Calculated properties

HSE run on trigonal Ni3Au2CuSn6(10-10) surface in P-3m1, no. 164, 10.6 Å thin film finished: work function = 4.43 eV
BEEF-vdW run on cubic MgRuCoSi(110) surface in F-43m, no. 216, 10.3 Å thin film finished: work function = 4.43 eV